- zinc-blende BN, vacancy–O complex ($\mathrm{Va_{B}}$–$\mathrm{O_{N}}$), charge 0, spin 1, about C3v symmetry, nucleus: O with 3 B at 1.53 Å, part of the defect, 2.8 Å from the atom with the most spin: HSE06 ¹⁷O hyperfine coupling (A$_{xx}$ + A$_{yy}$ + A$_{zz}$)/3 4.02 MHz, ¹⁷O dipolar hyperfine coupling T (A∥ = a$_{iso}$ + 2T) 0.07 MHz, e²qQ/h for ¹⁷O 8.28 MHz, asymmetry parameter of the electric-field-gradient (EFG) tensor 0.00, spin density integrated over the atom's Voronoi cell 0.002 electrons, s-projected spin magnetization within the atom's PAW sphere -0.001 electrons
- theta-Al2O3 (C2/m), interstitial H next to interstitial H, charge +1, spin 1/2, about C1 symmetry, nucleus: O with 3 Al at 1.78 to 1.92 Å, 2.19 Å from the atom with the most spin: HSE06 (remark: this charge is never the stable one) ¹⁷O hyperfine coupling (A$_{xx}$ + A$_{yy}$ + A$_{zz}$)/3 -38.8 MHz, ¹⁷O dipolar hyperfine coupling T (A∥ = a$_{iso}$ + 2T) -7.23 MHz, e²qQ/h for ¹⁷O 2.96 MHz, asymmetry parameter of the electric-field-gradient (EFG) tensor 0.25, spin density integrated over the atom's Voronoi cell 0.041 electrons, s-projected spin magnetization within the atom's PAW sphere 0.005 electrons
- zircon-type HfSiO$_4$, Ti incorporated on the Hf sublattice ($\mathrm{Ti_{Hf}}$), charge -1, spin 1/2, about D2d symmetry, nucleus: O with 1 Si at 1.61 Å, 1 Ti at 2.12 Å and 1 Hf at 2.20 Å, 2.12 Å from the atom with the most spin, mean of 4 alike: HSE06 ¹⁷O hyperfine coupling (A$_{xx}$ + A$_{yy}$ + A$_{zz}$)/3 5.40 MHz, ¹⁷O dipolar hyperfine coupling T (A∥ = a$_{iso}$ + 2T) -1.68 MHz, e²qQ/h for ¹⁷O 3.02 MHz, asymmetry parameter of the electric-field-gradient (EFG) tensor 0.88, spin density integrated over the atom's Voronoi cell 0.017 electrons, s-projected spin magnetization within the atom's PAW sphere -0.001 electrons
- monoclinic HfO$_2$, Ta–N complex ($\mathrm{Ta_{Hf}}$–$\mathrm{N_{O}}$), charge +1, spin 1/2, on the O site with 3 Hf at a mean 2.08 Å, about C1 symmetry, nucleus: O with 1 Ta at 2.17 Å and 3 Hf at 2.18 to 2.29 Å, 2.85 Å from the atom with the most spin: DD-PBE0 on HSE06 geometries (remark: this charge is never the stable one) ¹⁷O hyperfine coupling (A$_{xx}$ + A$_{yy}$ + A$_{zz}$)/3 -7.58 MHz, ¹⁷O dipolar hyperfine coupling T (A∥ = a$_{iso}$ + 2T) -3.76 MHz, e²qQ/h for ¹⁷O -1.69 MHz, spin density integrated over the atom's Voronoi cell 0.022 electrons
- monoclinic ZrO$_2$ (P2$_1$/c), N–Mg complex ($\mathrm{N_{O}}$–$\mathrm{Mg_{Zr}}$), charge 0, spin 1/2, on the O site with 3 Zr at a mean 2.09 Å, about C1 symmetry, nucleus: O with 3 Zr at 2.03 to 2.14 Å, 2.67 Å from the atom with the most spin: r²SCAN on HSE06 geometries (remark: in a test radical the isotropic part was over 25% off the all-electron value) ¹⁷O hyperfine coupling (A$_{xx}$ + A$_{yy}$ + A$_{zz}$)/3 -14.3 MHz, ¹⁷O dipolar hyperfine coupling T (A∥ = a$_{iso}$ + 2T) -6.34 MHz
- rutile GeO$_2$, N–F complex ($\mathrm{N_{O}}$–$\mathrm{F_{O}}$), charge +1, spin 1/2, about C2v symmetry, nucleus: O with 3 Ge at 1.88 to 1.92 Å, 2.7 Å from the atom with the most spin, mean of 4 alike: DD-PBE0 on HSE06 geometries ¹⁷O hyperfine coupling (A$_{xx}$ + A$_{yy}$ + A$_{zz}$)/3 -1.43 MHz, ¹⁷O dipolar hyperfine coupling T (A∥ = a$_{iso}$ + 2T) -2.34 MHz, e²qQ/h for ¹⁷O 7.69 MHz, spin density integrated over the atom's Voronoi cell 0.010 electrons
- hexagonal La$_2$O$_3$, Cr incorporated on the La sublattice ($\mathrm{Cr_{La}}$), charge -1, spin 2, about C1 symmetry, nucleus: O with 1 Cr at 2.00 Å and 3 La at 2.34 to 2.49 Å, 2.0 Å from the atom with the most spin, mean of 2 alike: PBEsol on HSE06 geometries ¹⁷O hyperfine coupling (A$_{xx}$ + A$_{yy}$ + A$_{zz}$)/3 1.33 MHz, ¹⁷O dipolar hyperfine coupling T (A∥ = a$_{iso}$ + 2T) 1.38 MHz, e²qQ/h for ¹⁷O -1.65 MHz, spin density integrated over the atom's Voronoi cell 0.059 electrons
- Si$_2$N$_2$O (Cmc2$_1$), O–Al complex ($\mathrm{O_{N}}$–$\mathrm{Al_{Si}}$), charge -1, spin 1/2, about C1 symmetry, nucleus: O with 2 Si at 1.62 to 1.63 Å, 3.54 Å from the atom with the most spin: PBEsol on HSE06 geometries (remark: this charge is never the stable one) ¹⁷O hyperfine coupling (A$_{xx}$ + A$_{yy}$ + A$_{zz}$)/3 -7.42 MHz, ¹⁷O dipolar hyperfine coupling T (A∥ = a$_{iso}$ + 2T) -1.25 MHz, e²qQ/h for ¹⁷O -5.13 MHz, spin density integrated over the atom's Voronoi cell 0.038 electrons